Simulation summary

[r2SCAN] amorphous InGaZnO4 of low density (5.24 g/cm³), O atom (bonded to 2 In and 1 Zn; 3.64 Å from the defect) at interstitial H (charge -1; as a hydroxyl; nearest metals Ga at 2.4 Å, Zn at 2.5 Å, Ga at 3.1 Å, Ga at 3.6 Å and Zn at 3.6 Å) (remark: not checked against measurements; a learned potential made the glass; it may ionize in a larger cell; metals trap two of the electrons, and in HSE06 such forms are almost never as stable as charge +1; includes a lasting rearrangement of the glass; without the cell's charged background, about 0.2 eV higher per unit of positive charge; with the core hole its sign may differ): initial-state O 1s core-level binding energy shift relative to the O average in the defect-free film = -0.10 eV, initial-state chemical shift of the O 1s XPS binding energy from the same atom's defect-free value = -0.29 eV
[r2SCAN] beta-Si3N4 (space group P63/m), vacancy of N next to interstitial H, charge +2, on the N site with 3 Si at 1.73 Å (remark: such values missed their lab check; the frozen core may make Si's shifts 10 to 20% too large): Si 2p core-electron binding energy shift ΔCEBE referenced to defect-free bulk (initial-state model, mean of 2 atoms at a distance of 1.8 Å from the defect centre) = 1.61 eV, Si 2p XPS binding energy shift from the pristine host (initial-state approximation, one atom 2.5 Å away from the defect center) = 1.85 eV, Si 2p XPS binding energy shift from the pristine host (initial-state approximation, one atom 3.3 Å away from the defect center) = 0.95 eV
[LAK on r²SCAN geometries] amorphous mixed oxide of indium, gallium and zinc in the atomic proportions 1:4:1, Ga atom (bonded to 5 O; to 6 O without the defect; 3.89 Å from the defect) at interstitial H (charge -1; as a hydroxyl; nearest metals Ga at 2.4 Å, Ga at 2.4 Å, Ga at 2.5 Å, In at 2.7 Å and In at 2.9 Å) (remark: such values missed their lab check; a learned potential made the glass; metals trap two of the electrons, and in HSE06 such forms are almost never as stable as charge +1; includes a lasting rearrangement of the glass): gallium-71 quadrupolar coupling C_Q = -23.4 MHz
[transition-state theory on rev-vdW-DF2//r²SCAN+rVV10] clean Cu(111) surface, reaction [CH3S]* + Ru(tmm)(CO)3 → [CH3S]Ru(tmm)(CO)2* + CO (Ru(tmm)(CO)3 = tricarbonyl(trimethylenemethane)ruthenium) at a full inhibitor layer of methanethiol (bound by MeSH → CH3S* + ½ H2; 6.1 per nm²), less one molecule per cell,, A = 1.48 nm², P = 10 Pa (remark: not checked against measurements; an unconfirmed saddle; the separated products may be too high; with estimated vibrations): log10(net TOF / s⁻¹) at 150 °C, without competing reactions = -13.8, log10(net TOF / s⁻¹) at 250 °C, without competing reactions = -11.3, log10(net TOF / s⁻¹) at 350 °C, without competing reactions = -9.5
[PBE0-D3(BJ)//ωB97X-D3(BJ)] gas-phase reaction Si(CH3)3(N(CH3)2) + Si(CH3)(OSiH3)3 → Si(CH3)4 + Si(OSiH3)3(N(CH3)2), second reactant: a molecular model of a methyl; surface modeled: a low-k organosilicate (remark: not checked against measurements): ΔH_rxn at 298 K = -8.7 kJ mol⁻¹
[PBEsol + a Boltzmann size-effect model] Li2MgIn (space group Fm-3m, cubic), orientation-averaged, single crystal, diffuse surface scattering (p = 0) (remark: not checked against measurements; its bulk resistivity comes from a calculation that missed its lab check): ρ_film (5 nm, 295 K) = 19.7 micro-ohm cm, ρ_film (10 nm, 295 K) = 14.5 micro-ohm cm, ρ_film (20 nm, 295 K) = 11.7 micro-ohm cm, ρ_film (50 nm, 295 K) = 9.97 micro-ohm cm
[optB88-vdW//rev-vdW-DF2] SiClF3 on δ-Ni2Si(100), Ni-terminated, in the b < a < c axis setting (remark: the same calculation in rev-vdW-DF2 missed its lab check): E_ads (negative if bound) = -0.55 eV, formation energy relative to HF(g), SiH4(g), HCl(g) and H2(g) = -5.37 eV
[r²SCAN+rVV10//rev-vdW-DF2] the reaction Sc(acac)2* + H* → Sc(acac)* + Hacac* on Al/Sc-terminated Al3Sc(111), Hacac: acetylacetone (enol), acac: acetylacetonate (remark: this method puts whole depositions too far uphill): energy change of the surface reaction, each species adsorbed on its own = 1.89 eV
[HSE06-D3(BJ)//r²SCAN+rVV10] bare amorphous Al2O3, reaction O-[C4H12NSi]* + MoO2Cl2 → O-MoOCl2(O[C4H12NSi])* at a full inhibitor layer of (dimethylamino)trimethylsilane (bound by SiMe3(NMe2) → SiC4H12N* + CH3*; 0.9 per nm²), 1.11 nm² cell (remark: not checked against measurements; one patch of a glass that a learned potential made): ΔE_rxn (separated reactants → adsorbed products) = -0.91 eV
[B2GP-PLYP-D3(BJ)//ωB97X-D3(BJ)] gas-phase dissociative electron attachment e⁻ + Si(NMe2)(OMe)2 → Si(NMe2)(OMe) + OCH3⁻ (remark: not checked against measurements): thermochemical onset at 0 K = 1.28 eV
[r2SCAN] (31-44) twin boundary in rhenium with the hexagonal close-packed structure (remark: not checked against measurements; may depend on the cell's size): separation energy per unit area with respect to the crystal's relaxed free surfaces = 5.79 J m⁻²
[PBEsol] Mo adatom on Rh(111), adsorption only, no surface reaction (remark: the same calculation in r2SCAN+rVV10 missed its lab check): adsorption energy relative to the isolated gas-phase atom (positive = exothermic) = 5.67 eV
[PBEsol] monoclinic P21/c HfO2 with 6.25% cation-site Sr doping and 3.12% of O sites vacant for charge compensation, in-plane lattice fixed to the polar phase's (001) plane at -2% biaxial strain, most stable orientation of this phase, one Hf30Sr2O62 special quasirandom structure (remark: not checked against measurements): pseudocubic lattice parameter, shortest axis = 4.922 angstrom, pseudocubic lattice parameter bpc, with apc ≤ bpc ≤ cpc = 5.149 angstrom, longest pseudocubic lattice parameter = 5.384 angstrom
[B2GP-PLYP-D3(BJ)//ωB97X-D3(BJ)] the gas-phase dissociation PH2(OiPr) → PH(OiPr) + H (remark: not checked against measurements): bond dissociation energy at 0 K = 3.16 eV
[ωB97X-D3(BJ)] gaseous IrF2Cl⁻, doublet, anion of: chlorodifluoroiridium (remark: a ground state's spin is unsure): Hirshfeld partial charge on iridium = 0.06 e, charge on each fluorine atom by Hirshfeld partitioning = -0.36 e, Hirshfeld partial charge on chlorine = -0.33 e, net Hirshfeld spin population at the Ir site = 0.86, Hirshfeld spin population ρ_spin of each F = 0.07, net Hirshfeld spin population at the Cl site = -0.01
[r²SCAN+rVV10//rev-vdW-DF2] the reaction CH3NH* → CH3* + NH* on Al-terminated Al3Ta(110) (remark: not checked against measurements): energy change of the surface reaction, each species adsorbed on its own = -0.27 eV